Calculated properties

crystal  symmetry  system  functional  result  experimental value
VO₂  Pmma  -  r²SCAN+U  density 4.65 g/cm³; ΔE vs. competing phases 8 meV per atom  VO2 (P21/c): density = 4.65 g/cm³
AlScCa₃Sb₄  C2/m  -  r²SCAN  density 4.35 g/cm³; ΔE vs. competing phases 71 meV per atom; cohesive energy Ec 3.65 eV/atom; density of states at the Fermi level 0.01 per eV per atom  -
RuBi₂O₆  P1̄  -  r²SCAN  density 8.67 g/cm³; ΔE vs. competing phases 17 meV per atom; cohesive energy Ec 4.25 eV/atom  -
Cr₃TbCa₂Te₄  P4mm  -  r²SCAN  density 5.63 g/cm³; ΔE vs. competing phases 332 meV per atom; density of states at the Fermi level 0.17 per eV per atom  -
MgSbTe₃  C2/m  no spin  r²SCAN+rVV10  density 5.85 g/cm³; cohesive energy Ec 2.79 eV/atom; density of states at the Fermi level 0.028 per eV per atom  -
GeSbTe₃  R3m  -  vdW-DF-cx  density 6.59 g/cm³; ΔE vs. competing phases 23 meV per atom; density of states at the Fermi level 0.57 per eV per atom  -
AlMn₃LaN₄  P4/mmm  -  r²SCAN  density 6.22 g/cm³; ΔE vs. competing phases 327 meV per atom; cohesive energy Ec 4.75 eV/atom; density of states at the Fermi level 0.15 per eV per atom  -
V₂CuS₄  Fd3̄m  -  r²SCAN  density 4.07 g/cm³; ΔE vs. competing phases 20 meV per atom; cohesive energy Ec 4.58 eV/atom; density of states at the Fermi level 0.53 per eV per atom  density = 4.12 g/cm³ (spinel, X-ray density)
Fe₃MnB₃  Pnma  -  r²SCAN  density 6.99 g/cm³; ΔE vs. competing phases 26 meV per atom; cohesive energy Ec 5.41 eV/atom; density of states at the Fermi level 0.39 per eV per atom  -
SnGeC  P-3  -  r²SCAN  density 5.05 g/cm³; ΔE vs. competing phases 48 meV per atom; cohesive energy Ec 4.87 eV/atom; density of states at the Fermi level 0.04 per eV per atom  -
Sr2IrSiSe6  Cmmm  -  r²SCAN  density 6.11 g/cm³; ΔE vs. competing phases 329 meV per atom; cohesive energy Ec 3.98 eV/atom; density of states at the Fermi level 0.44 per eV per atom  -
RhFe₇Nb₂Hf₂  R3m  -  r²SCAN  density 10.00 g/cm³; ΔE vs. competing phases 46 meV per atom; cohesive energy Ec 5.50 eV/atom; density of states at the Fermi level 0.66 per eV per atom  -
Fe₂Zn₃Ba₄Si₃O₁₆  P1  -  r²SCAN  density 4.78 g/cm³; ΔE vs. competing phases 33 meV per atom; cohesive energy Ec 5.52 eV/atom  -
Sn₂AgHf  C2  -  r²SCAN  density 10.26 g/cm³; ΔE vs. competing phases 40 meV per atom; cohesive energy Ec 4.10 eV/atom; density of states at the Fermi level 0.40 per eV per atom  -
Ti₂NiTe₄  P3̄m1  -  r²SCAN+rVV10  density 6.84 g/cm³; cohesive energy Ec 4.19 eV/atom; density of states at the Fermi level 0.384 per eV per atom  -
GeSeS  P2₁/c  -  r²SCAN+rVV10  density 3.75 g/cm³; cohesive energy Ec 3.62 eV/atom  GeSeS (α): density = 4 g/cm³
Ca₂AsN₃  Cmc2₁  -  r²SCAN  density 3.62 g/cm³; cohesive energy Ec 4.35 eV/atom  -
FeCoHoCl₇  P1̄  -  r²SCAN+U+rVV10  density 3.38 g/cm³; ΔE vs. competing phases 20 meV per atom  -
VNb₂S₄  Pmma  -  r²SCAN+rVV10  density 5.08 g/cm³; ΔE vs. competing phases -12 meV per atom; cohesive energy Ec 5.79 eV/atom  -
TiAsO3  C2  -  r²SCAN+U+rVV10  density 4.21 g/cm³; ΔE vs. competing phases 70 meV per atom; density of states at the Fermi level 0.03 per eV per atom  -
Fe7Pt4Ga  Pmmm  -  r²SCAN  density 12.72 g/cm³; ΔE vs. competing phases 50 meV per atom; cohesive energy Ec 5.11 eV/atom; density of states at the Fermi level 0.58 per eV per atom  -
RuO₂  I4₁/amd  -  r²SCAN  density 6.15 g/cm³; cohesive energy Ec 4.96 eV/atom; density of states at the Fermi level 0.255 per eV per atom  RuO2 (P42/mnm): cohesive energy = 5.02 eV per atom (heats of formation); RuO2 (tetragonal, P42/mnm): density = 6970 kg/m³, or 6.97 g/cm³ (298 K)
ZnRhTa  P6₃/mmc  -  r²SCAN  density 13.06 g/cm³; ΔE vs. competing phases 89 meV per atom; cohesive energy Ec 5.35 eV/atom; density of states at the Fermi level 0.63 per eV per atom  -
Al₃LaO₆  Cmc2₁  -  r²SCAN+rVV10  density 4.45 g/cm³; cohesive energy Ec 6.64 eV/atom  -